Calculated properties

Compound  Space group  System  Functional  Remark  Longitudinal elastic constant C$_{L}$ in the small-strain limit [GPa]
NbN  Fm$\bar{3}$m, No. 225  in uniaxial strain normal to (111), lateral lattice held  r²SCAN  in r2SCAN the structure is unstable, or nearly so, even before it's strained  411